{"compound": "MoNi5", "space_group": "Cmmm", "system": "(100) surface, 7.1 Å film", "method": "HSE06", "remark": "doubtful: it includes the strain energy of another functional's geometry", "surface energy [J/m2]": 2.53}
{"compound": "tetragonal CaAg2Zn2", "space_group": "No. 139", "system": "(1 0 0) slab, 8.2 Å thick", "method": "r²SCAN", "surface energy [J/m2]": 0.87}
{"compound": "YbRu2Ge2", "space_group": "I4/mmm", "system": "(100) surface, 8.4 Å film", "method": "LDA", "remark": "doubtful: it includes the strain energy of another functional's geometry", "surface energy [J/m2]": 2.05}
{"compound": "orthorhombic GdCuO3", "space_group": "No. 62", "system": "(1 0 0) slab, 9.4 Å thick", "method": "PBEsol", "surface energy [J/m2]": 1.03}
{"compound": "tetragonal V8Ir", "space_group": "No. 139", "system": "(1 1 0) slab, 12.6 Å thick", "method": "HISS", "remark": "doubtful: it includes the strain energy of another functional's geometry", "surface energy [J/m2]": 3.17}
{"compound": "orthorhombic KMnO4", "space_group": "No. 62", "system": "(0 0 1) slab, 11.1 Å thick", "method": "vdW-DF3-opt1", "remark": "doubtful: it includes the strain energy of another functional's geometry", "surface energy [J/m2]": 0.24}
{"compound": "orthorhombic Ti2RuCoSi2", "space_group": "No. 31", "system": "(1 0 0) slab, 5.7 Å thick", "method": "r²SCAN", "surface energy [J/m2]": 2.51}
{"compound": "orthorhombic Sc3GaO", "space_group": "No. 63", "system": "(1 1 0) slab, 6.4 Å thick", "method": "GAM", "remark": "doubtful: it includes the strain energy of another functional's geometry", "surface energy [J/m2]": 1.63}
{"compound": "WO2", "space_group": "Fm-3m", "system": "(110) surface, 13.8 Å film", "method": "optB86b-vdW", "remark": "doubtful: it includes the strain energy of another functional's geometry", "surface energy [J/m2]": 1.11}
{"compound": "monoclinic CoNi2", "space_group": "No. 15", "system": "(1 1 0) slab, 10.6 Å thick", "method": "MACE-MPA-0 (machine-learned potential)", "surface energy [J/m2]": 2.72}
{"compound": "rhombohedral Pd3S2", "space_group": "No. 155", "system": "(10-11) slab, 8.7 Å thick", "method": "r2SCAN+rVV10", "remark": "doubtful: it includes the strain energy of another functional's geometry", "surface energy [J/m2]": 0.82}
{"compound": "Zr3RuRh2", "space_group": "P-3m1", "system": "(10-10) surface, 4.0 Å film", "method": "r²SCAN", "surface energy [J/m2]": 1.95}
{"compound": "orthorhombic ZnTe", "space_group": "No. 59", "system": "(0 1 0) slab, 6.6 Å thick", "method": "PET-OMAD-S (machine-learned potential)", "surface energy [J/m2]": 0.18, "measured": "ZnTe (F-43m): surface energy 0.56 J/m² ((110) face, fracture energy, fracture experiments)"}
{"compound": "Ta3W", "space_group": "R-3m", "system": "(0001) surface, 5.6 Å film", "method": "PET-MAD-S 1.6 (machine-learned potential)", "surface energy [J/m2]": 3.24}
{"compound": "SrPtH4", "space_group": "Immm", "system": "(001) surface, 3.5 Å film", "method": "vdW-DF3-opt1", "surface energy [J/m2]": 0.42}
{"compound": "tetragonal ordered W0.5Mo0.5Al", "space_group": "No. 99", "system": "(1 1 0) slab, 4.6 Å thick", "method": "mBEEF", "remark": "doubtful: it includes the strain energy of another functional's geometry", "surface energy [J/m2]": 1.85}
{"compound": "tetragonal ordered Ga0.6Al0.4As", "space_group": "No. 119", "system": "(1 0 0) slab, 8.0 Å thick", "method": "LDA", "remark": "doubtful: it includes the strain energy of another functional's geometry", "surface energy [J/m2]": 0.86}
{"compound": "Cd4S3Te", "space_group": "Cm", "system": "(010) surface, 10.6 Å film", "method": "vdW-DF3-opt1", "remark": "doubtful: it includes the strain energy of another functional's geometry", "surface energy [J/m2]": 0.37}
{"compound": "tetragonal Rh2InSn", "space_group": "No. 139", "system": "(1 0 0) slab, 8.7 Å thick", "method": "r²SCAN", "surface energy [J/m2]": 0.96}
{"compound": "monoclinic CdZnSeTe", "space_group": "No. 9", "system": "(0 1 0) slab, 17.2 Å thick", "method": "PET-OMAD-S (machine-learned potential)", "surface energy [J/m2]": 0.31}
{"compound": "orthorhombic FeB4", "system": "(0 1 0) slab, 10.5 Å thick", "method": "MACE-MPA-0 (machine-learned potential)", "surface energy [J/m2]": 3.07}
{"compound": "orthorhombic Ca2ZrO4", "space_group": "No. 55", "system": "(0 1 0) slab, 19.6 Å thick", "method": "rigid-ion Morse (force field)", "surface energy [J/m2]": 1.44}
{"compound": "Co4Ni", "space_group": "Immm", "system": "(001) surface, 6.1 Å film", "method": "SevenNet-0 (machine-learned potential)", "surface energy [J/m2]": 2.19}
{"compound": "tetragonal Pd2Cu", "space_group": "No. 139", "system": "(0 0 1) slab, 11.0 Å thick", "method": "MEAM (force field)", "surface energy [J/m2]": 1.88}